Calculated properties

When Y₃NiAlS₇ (P6₃, no. 173) (no spin) is calculated with PBE, the E − E(FM start) is 207.1 meV per Ni atom.